At the r2SCAN+SOC level, n-type carriers in triclinic Y4Zr3O12 (space group P-1) shows a thermoelectric power at 900 K and a carrier density of 1e+18 cm⁻³ of -732 uV/K, a thermoelectric power at 900 K and a carrier density of 1e+19 cm⁻³ of -534 uV/K, a thermoelectric power at 900 K and a carrier density of 1e+20 cm⁻³ of -337 uV/K and a thermoelectric power at 900 K and a carrier density of 1e+21 cm⁻³ of -146 uV/K.
At the r2SCAN+SOC level, hole-type charge carriers in monoclinic SrGa4O7 (space group C2/c) shows a thermoelectric power at 900 K and a carrier density of 1e+18 cm⁻³ of 739 uV/K, a thermoelectric power at 900 K and a carrier density of 1e+19 cm⁻³ of 541 uV/K, a thermoelectric power at 900 K and a carrier density of 1e+20 cm⁻³ of 341 uV/K and a thermoelectric power at 900 K and a carrier density of 1e+21 cm⁻³ of 132 uV/K.
According to r2SCAN+SOC, hole-type charge carriers in dolomite (CaMg(CO3)2) (remark: The holes are so heavy that they may hop rather than move in bands, which the calculation assumes) has a thermoelectric power at 900 K and a carrier density of 1e+18 cm⁻³ of 900 uV/K, a thermoelectric power at 900 K and a carrier density of 1e+19 cm⁻³ of 702 uV/K, a thermoelectric power at 900 K and a carrier density of 1e+20 cm⁻³ of 503 uV/K and a thermoelectric power at 900 K and a carrier density of 1e+21 cm⁻³ of 303 uV/K.
At the HSE06+SOC level, n-type carriers in cubic Cs2KRhF6 (space group Fm-3m) shows a thermoelectric power at 900 K and a carrier density of 1e+18 cm⁻³ of -806 uV/K, a thermoelectric power at 900 K and a carrier density of 1e+19 cm⁻³ of -607 uV/K, a thermoelectric power at 900 K and a carrier density of 1e+20 cm⁻³ of -409 uV/K and a thermoelectric power at 900 K and a carrier density of 1e+21 cm⁻³ of -209 uV/K.
According to HSE06+SOC, hole-type charge carriers in hexagonal LaF3 (space group P6_3/mmc) has a thermoelectric power at 900 K and a carrier density of 1e+18 cm⁻³ of 764 uV/K, a thermoelectric power at 900 K and a carrier density of 1e+19 cm⁻³ of 566 uV/K, a thermoelectric power at 900 K and a carrier density of 1e+20 cm⁻³ of 369 uV/K and a thermoelectric power at 900 K and a carrier density of 1e+21 cm⁻³ of 184 uV/K.
At the r2SCAN+SOC level, hole-type charge carriers in monoclinic Sb2S3 (space group C2/m) (remark: The undoped crystal's own electrons and holes change the coefficient by 10 μV/K or more up to 10¹⁸ per cm³ at 900 K, and the second set's often at heavier doping and lower temperature too. Those values hang on the gap, and on giving electrons and holes the same relaxation time. r2SCAN usually makes a gap too narrow. HSE06 gives these bands a gap of 1.69 eV) shows a thermoelectric power at 900 K and a carrier density of 1e+18 cm⁻³ of 729 uV/K, a thermoelectric power at 900 K and a carrier density of 1e+19 cm⁻³ of 550 uV/K, a thermoelectric power at 900 K and a carrier density of 1e+20 cm⁻³ of 352 uV/K and a thermoelectric power at 900 K and a carrier density of 1e+21 cm⁻³ of 152 uV/K.
At the r2SCAN+U+SOC level, hole-type charge carriers in rhombohedral SrNiF6 (space group R-3m) shows a thermoelectric power at 900 K and a carrier density of 1e+18 cm⁻³ of 842 uV/K, a thermoelectric power at 900 K and a carrier density of 1e+19 cm⁻³ of 644 uV/K, a thermoelectric power at 900 K and a carrier density of 1e+20 cm⁻³ of 446 uV/K and a thermoelectric power at 900 K and a carrier density of 1e+21 cm⁻³ of 254 uV/K.
According to HSE06+SOC, n-type carriers in rhombohedral HgCd2O3 (space group R-3m) has a thermoelectric power at 900 K and a carrier density of 1e+18 cm⁻³ of -449 uV/K, a thermoelectric power at 900 K and a carrier density of 1e+19 cm⁻³ of -256 uV/K and a thermoelectric power at 900 K and a carrier density of 1e+20 cm⁻³ of -98 uV/K.
At the r2SCAN+SOC level, n-type carriers in triclinic Na2S2O7 (space group P-1) shows a thermoelectric power at 900 K and a carrier density of 1e+18 cm⁻³ of -566 uV/K, a thermoelectric power at 900 K and a carrier density of 1e+19 cm⁻³ of -369 uV/K and a thermoelectric power at 900 K and a carrier density of 1e+20 cm⁻³ of -182 uV/K.
According to r2SCAN+SOC, electrons in InAl11O17 (space group P63/mmc) has a thermoelectric power at 900 K and a carrier density of 1e+18 cm⁻³ of -734 uV/K, a thermoelectric power at 900 K and a carrier density of 1e+19 cm⁻³ of -535 uV/K, a thermoelectric power at 900 K and a carrier density of 1e+20 cm⁻³ of -336 uV/K and a thermoelectric power at 900 K and a carrier density of 1e+21 cm⁻³ of -134 uV/K.
At the HSE06+SOC level, electrons in LaYCu2O2Se2 (space group P4mm) shows a thermoelectric power at 900 K and a carrier density of 1e+18 cm⁻³ of -515 uV/K, a thermoelectric power at 900 K and a carrier density of 1e+19 cm⁻³ of -322 uV/K, a thermoelectric power at 900 K and a carrier density of 1e+20 cm⁻³ of -161 uV/K and a thermoelectric power at 900 K and a carrier density of 1e+21 cm⁻³ of -100 uV/K.
According to HSE06+SOC, hole-type charge carriers in monoclinic Sr6Te3SeS2 (space group C2/m) has a thermoelectric power at 900 K and a carrier density of 1e+18 cm⁻³ of 584 uV/K, a thermoelectric power at 900 K and a carrier density of 1e+19 cm⁻³ of 388 uV/K, a thermoelectric power at 900 K and a carrier density of 1e+20 cm⁻³ of 208 uV/K and a thermoelectric power at 900 K and a carrier density of 1e+21 cm⁻³ of 90 uV/K.